Calculated properties

When a defect pair of a nitrogen-for-oxygen substitution and a silicon-for-zirconium substitution (NO–SiZr) in monoclinic ZrO₂ (charge +2, spin 1/2, on the O site with 3 Zr at a mean 2.09 Å, about C1 symmetry, nucleus: O with 1 N at 1.36 Å and 2 Zr at 2.08 to 2.20 Å, 1.36 Å from the atom with the most spin) is calculated with r2SCAN on HSE06 geometries, the ¹⁷O nuclear quadrupole coupling e²Qq/h is -10.7 MHz and the spin density integrated over the atom's Voronoi cell is 0.172 electrons.
When S on O's site next to Ti on Hf's site in monoclinic HfO2 [P21/c] (charge -2, spin 1, on the O site with 3 Hf at a mean 2.08 Å, about C1 symmetry, nucleus: O with 3 Hf at 2.10 to 2.15 Å and 1 Ti at 2.22 Å, 2.22 Å from the atom with the most spin) is calculated with HSE (remark: the sign means little, as η is near 1), the ¹⁷O nuclear quadrupole coupling e²Qq/h is 0.86 MHz and the electric field gradient asymmetry parameter is 0.90.
When vanadium (V, which isn't a vacancy) on Hf's site in HfSiO4 [I41/amd] (charge -2, spin 3/2, about C2v symmetry, nucleus: O with 1 Si at 1.59 Å and 1 Hf at 2.00 Å, 2.74 Å from the atom with the most spin, mean of 2 alike) is calculated with r2SCAN on HSE06 geometries, the ¹⁷O nuclear quadrupole coupling e²Qq/h is -3.47 MHz and the spin density integrated over the atom's Voronoi cell is 0.022 electrons.
When a defect pair of a zirconium-for-yttrium substitution and an oxygen vacancy defect (ZrY–VO) in cubic Y₂O₃ (charge 0, spin 1/2, on the Y site with 6 O at a mean 2.28 Å, about C1 symmetry, nucleus: O with 4 Y at 2.26 to 2.31 Å, 5.73 Å from the atom with the most spin) is calculated with r2SCAN on HSE06 geometries, the ¹⁷O nuclear quadrupole coupling e²Qq/h is -0.85 MHz and the spin density integrated over the atom's Voronoi cell is 0.031 electrons.
When Re on Al's site in alpha-Al2O3 [R-3c] (charge +2, spin 1, about C1 symmetry, nucleus: O with 3 Al at 1.91 to 2.10 Å and 1 Re at 1.99 Å, 1.99 Å from the atom with the most spin) is calculated with r2SCAN on HSE06 geometries, the ¹⁷O nuclear quadrupole coupling e²Qq/h is 3.22 MHz and the spin density integrated over the atom's Voronoi cell is 0.054 electrons.
We ran r2SCAN on HSE06 geometries on a defect pair of an aluminum-for-hafnium substitution and a lanthanum-for-zirconium substitution (AlHf–LaZr) in HfZrO₄ [No. 7] (polar orthorhombic phase, Hf and Zr in alternate (001) planes, charge -1, spin 1/2, about C1 symmetry, nucleus: O with 1 Al at 1.87 Å, 1 O at 2.11 Å, 1 Zr at 2.14 Å and 1 La at 2.50 Å, with the most spin) (remark: this charge is never the stable one) and found that its ¹⁷O nuclear quadrupole coupling e²Qq/h is -6.93 MHz and its spin density integrated over the atom's Voronoi cell is 0.466 electrons.
When a lead-for-gallium substitution (PbGa) in β-Ga₂O₃ [No. 12] (charge 0, spin 1/2, on the Ga site with 6 O at a mean 2.00 Å, about Cs symmetry, nucleus: O with 2 Ga at 1.81 Å and 1 Pb at 2.19 Å, 2.19 Å from the atom with the most spin) is calculated with r2SCAN on HSE06 geometries (remark: this charge is never the stable one), the ¹⁷O nuclear quadrupole coupling e²Qq/h is 6.33 MHz and the spin density integrated over the atom's Voronoi cell is 0.102 electrons.
When Tc on the Ga site in monoclinic indium gallium zinc oxide InGaZnO4 [P2/m] (Ga and Zn ordered in rows, charge 0, spin 2, about Cs symmetry, nucleus: O with 1 Ga at 1.84 Å, 1 Zn at 1.99 Å and 1 Tc at 2.03 Å, 2.03 Å from the atom with the most spin, mean of 2 alike) is calculated with r2SCAN on HSE06 geometries, the ¹⁷O nuclear quadrupole coupling e²Qq/h is 3.94 MHz and the spin density integrated over the atom's Voronoi cell is 0.154 electrons.
We ran r2SCAN on HSE06 geometries on a defect pair of antisite nitrogen on the oxygen sublattice and antisite oxygen on the nitrogen sublattice (NO–ON) in sinoite (Si₂N₂O) (charge +1, spin 1/2, about C1 symmetry, nucleus: O with 3 Si at 1.77 to 1.79 Å, part of the defect, 2.86 Å from the atom with the most spin) and found that its ¹⁷O nuclear quadrupole coupling e²Qq/h is 6.32 MHz and its spin density integrated over the atom's Voronoi cell is -0.003 electrons.
When Cu on Zn's site next to Na on Zn's site in wurtzite ZnO [P63mc] (charge 0, spin 1, about Cs symmetry, nucleus: O with 1 Cu at 1.84 Å, 2 Zn at 1.97 Å and 1 Na at 2.25 Å, 1.84 Å from the atom with the most spin) is calculated with r2SCAN on HSE06 geometries (remark: the sign means little, as η is near 1), the ¹⁷O nuclear quadrupole coupling e²Qq/h is -3.83 MHz.
We ran HSE on a defect pair of a magnesium-for-titanium substitution and an oxygen vacancy defect (MgTi–VO) in rutile TiO₂ [No. 136] (charge -1, spin 1/2, about C1 symmetry, nucleus: O with 2 Ti at 1.83 to 1.97 Å and 1 Mg at 1.97 Å, 1.97 Å from the atom with the most spin) (remark: the sign means little, as η is near 1) and found that its ¹⁷O nuclear quadrupole coupling e²Qq/h is -1.94 MHz and its electric field gradient asymmetry parameter is 0.92.
When a rhodium-for-germanium substitution (RhGe) in rutile GeO₂ (charge 0, spin 1/2, about D2h symmetry, nucleus: O with 2 Ge at 1.88 Å and 1 Rh at 1.93 Å, 1.93 Å from the atom with the most spin, mean of 2 alike) is calculated with r2SCAN on HSE06 geometries, the ¹⁷O nuclear quadrupole coupling e²Qq/h is 6.60 MHz and the spin density integrated over the atom's Voronoi cell is 0.093 electrons.
We ran HSE on a defect pair of a hafnium-for-lanthanum substitution and an yttrium-for-lanthanum substitution (HfLa–YLa) in hexagonal La₂O₃ (charge 0, spin 1/2, about C1 symmetry, nucleus: O with 1 Y at 2.23 Å and 3 La at 2.34 to 2.59 Å, part of the defect, 4.9 Å from the atom with the most spin) (remark: the sign means little, as η is near 1) and found that its ¹⁷O nuclear quadrupole coupling e²Qq/h is 0.93 MHz and its electric field gradient asymmetry parameter is 0.92.
We ran r2SCAN on HSE06 geometries on a defect pair of a boron-for-magnesium substitution and an oxygen vacancy defect (BMg–VO) in MgO (charge +2, spin 1/2, about Cs symmetry, nucleus: O with 6 Mg at 2.05 to 2.12 Å, 2.1 Å from the atom with the most spin, mean of 2 alike) and found that its ¹⁷O nuclear quadrupole coupling e²Qq/h is -0.46 MHz and its spin density integrated over the atom's Voronoi cell is 0.025 electrons.
When a ruthenium-for-titanium substitution (RuTi) in tetragonal SrTiO₃ (charge 0, spin 1, about C1 symmetry, nucleus: O with 1 Ru at 1.90 Å, 1 Ti at 2.07 Å and 3 Sr at 2.65 to 2.77 Å, 1.9 Å from the atom with the most spin) is calculated with r2SCAN on HSE06 geometries (remark: some of the distortion may be the host's own), the ¹⁷O nuclear quadrupole coupling e²Qq/h is -3.32 MHz and the spin density integrated over the atom's Voronoi cell is 0.211 electrons.
We ran PBEsol on HSE06 geometries on a vacancy of O next to interstitial H in ZrSiO4 [I41/amd] (charge 0, spin 1/2, about Cs symmetry, nucleus: O with 1 Si at 1.62 Å and 2 Zr at 2.12 to 2.25 Å, 4.42 Å from the atom with the most spin, mean of 2 alike) (remark: this charge is never the stable one; the sign means little, as η is near 1) and found that its ¹⁷O nuclear quadrupole coupling e²Qq/h is 2.22 MHz.